## interstitial C close to the interfaces between SiO2 and both polar basal faces of 4H-SiC (model 3), interface 1, 4H-SiC(0001) (Si face) against a-SiO2, site 4.9 Å into the SiO2, nearest neighbours 1 O + 1 Si for charge +2 and 1 O + 2 Si for charge -1
TASK results
remark: one site in one model; a metastable level in HSE06; includes a wider rearrangement of the stack; the defect moves or rebonds away from this site; not converged with the cell's size; its depth differs with its charge; the same calculation in HSE06 missed its lab check
E(+2/+1) − E_V in terms of the 4H-SiC valence band edge: 0.71 eV

## amorphous In-Ga mixed oxide with a molar In-to-Ga ratio of 1:1, O atom (bonded to 3 Ga; 3.09 Å from the defect) at an O vacancy holding one H (charge +1; as H on metal; the missing O was bonded to 3 Ga; nearest metals Ga at 1.7 Å, Ga at 2.0 Å, Ga at 2.3 Å, Ga at 3.3 Å and In at 3.5 Å)
r²SCAN results
remark: not checked against measurements; a learned potential made the glass; without the cell's charged background, about 0.2 eV higher per unit of positive charge; with the core hole its sign may differ
initial-state O 1s core-level binding energy shift relative to the O average in the defect-free film: -0.12 eV
O 1s binding energy shift without final-state effects, relative to the same atom in the absence of the defect: 0.13 eV

## atomic I adsorbed on Si-terminated tetragonal MoSi2(112) precovered with 4.0 N(CH3)2 per nm², 1.24 nm² cell
RPBE//rev-vdW-DF2 results
remark: the same calculation in rev-vdW-DF2 missed its lab check on clean surfaces
energy of adsorption (negative = exothermic): -1.62 eV
change in E_ads with respect to the pristine surface (positive = less strongly bound): 0.70 eV

## Si DB with three O nearest neighbours near the Si(001)/SiO2 interface (model #4), 3.3 Å into the amorphous SiO2 from interface 1, total charge 0, reaction: Si• + HF → Si-F + H
RPBE results
remark: one path at one site in one model; the released atom ends up bonded, not free; the reactants have a lower arrangement; not checked against measurements
energy barrier from the initial state to the transition state: 0.49 eV

## unsupported 6-cation-layer ZrO2 (100) slab cleaved from the cubic Fm-3m phase, double-sided H2O adsorption, 1 per side per 26 Å² cell
one-shot HSE06 on r²SCAN+rVV10 orbitals and geometries results
remark: not checked against measurements; the film left that phase as it relaxed, and what it became depends on the search; sensitive to the arrangement of H; the k-mesh can miss a band edge
E_vac − E_VBM averaged over both surfaces: 7.61 eV
mean electron affinity of the two faces: 2.11 eV
calculated electronic band gap (counting any surface states): 5.50 eV

## an N dangling bond (backed by three Ga) with added F near the interface of Si3N4 on the polar faces of GaN, 1.1 Å into the GaN from interface 2, the N face, (000-1), of GaN against Si3N4
r²SCAN results
remark: one site in one model; the site was built around H, so may be tight; a lower structure may be missing; the passivant doesn't stay bonded at the defect; the defect moves or rebonds away from this site; not checked against measurements
binding energy with respect to atomic F (positive = exothermic binding), q = -1 → -1: 2.39 eV
binding energy relative to an isolated F atom with the Fermi level at midgap of GaN (positive = bound): 2.39 eV
E_bind(F) (isolated-atom reference, exothermic positive, E_F = E_CBM of GaN): 3.29 eV

## amorphous Ga2O3, Ga atom (with a share of the trapped electrons; neighbours O at 1.93, 1.94 and 2.18 Å; nearest metal Ga at 2.45 Å; 2.33 Å from the defect) at an O vacancy (charge 0; the missing O was bonded to 3 Ga; nearest metals Ga at 2.1 Å, Ga at 2.1 Å, Ga at 2.3 Å, Ga at 3.0 Å and Ga at 3.2 Å)
r²SCAN results
remark: such values missed their lab check; a learned potential made the glass
NQCC C_Q for Ga-71: 35.5 MHz
asymmetry η_Q of the quadrupole coupling tensor: 0.72

## Al3Sc (space group Pm-3m), L12 structure, in tension along [211], other stresses relaxed
GGA-PBEsol results
remark: not checked against measurements; in r2SCAN an instability sets in before the peak
critical engineering strain ε_c at peak tensile stress: 22.5 %

## GaN (space group P63mc), recoiling Ga atom, wurtzite structure, bonded to 4 N, 192-atom cell at 0 K, kicked about 3° off [0001], 3° from pointing at a bonded neighbour, on a line that passes 0.1 Å from the N atom 1.9 Å ahead
r²SCAN molecular dynamics results
remark: not checked against measurements; from the kinematics of one head-on collision with a free atom
minimum xenon ion kinetic energy to reach the recoil threshold for any stable defect: 45.2 eV
threshold electron energy for any lasting knock-on damage: 751 keV

## Zr at the coincidence interface of Mo(110) with Ti-terminated TiN(111), one solute atom per 0.98 nm², matched at 14:13 surface cells, rotated by 0.8°, TiN strained by 0.2% and -2.7%
r²SCAN results
remark: not checked against measurements; an idealized interface, with no sites tried inside the TiN
solute segregation energy to the free Mo fracture surface relative to a substitutional site in bulk Mo (negative if bound): -1.07 eV

## the aqueous cleavage of the Hf-O bond of Hf(OH)3-OTi(OH)3 (a cluster model of doped or mixed HfO2) by HCl, 3 further explicit waters, etchant at 1 mol/L, its parts already together, a path on which the metal first binds the new group
LC-ωPBE-D3(BJ)/SMD//B3LYP-D4 results
remark: this method missed its lab check; includes the metal's uptake of water; the metal may hold too few waters; forms with a further bridge, which can be much lower, were left out
Gibbs energy of activation Δ‡G for TS1 measured from the isolated reactants (formation of the Hf-Cl bond, 25 °C): -34.4 kJ mol⁻¹
ΔG for forming the first intermediate, with the bond unbroken and a new non-water ligand on the metal, from the separate reactants at 25 °C: -71.5 kJ mol⁻¹
Gibbs free energy change from the isolated reactants to the second transition state (involving 2 H transfers) at 25 °C: -25.7 kJ mol⁻¹
ΔG(IM2) relative to isolated reactants (bond unbroken, new metal-bound group other than H₂O, T = 25 °C): -36.9 kJ mol⁻¹
G_rel of the 3rd TS (Hf-O bond-breaking step, T = 25 °C, zero at isolated reactants): -21.1 kJ mol⁻¹

## β-Si3N4(10-10) surface with 4.5 NH2 and 4.5 NH groups per nm², C atom (bonded to 3 H and Al; C-Al 1.98 Å) of intact adsorbed AlMe2Cl, at a coverage of 0.76/nm²
HSE06 ΔSCF on r²SCAN+rVV10 geometries results
remark: its lab check passed, but had no case like this
C 1s BE (vs. E_vac of the adsorbate-free surface, one-point calibration to experiment): 287.80 eV